Calculations on a Ni2MnGa(100) slab in I4/mmm (3.7 Å film) with DFT-LDA (remark: doubtful: it includes the strain energy of another functional's geometry) yield an E_surf of 2.3 J m-2. Calculations on a LaGa3(001) slab in C2/m (13.9 Å film) with PET-OMAD-S (machine-learned potential) yield an E_surf of 0.7 J m-2. With MS-B86bl, we obtain for a TiPdP(001) slab in Pnma (10.9 Å film) (remark: doubtful: it includes the strain energy of another functional's geometry) an E_surf of 1.7 J m-2. Calculations on a PtCu3(311) slab in Pm-3m (4.4 Å film) with MEAM (force field) yield an E_surf of 1.6 J m-2.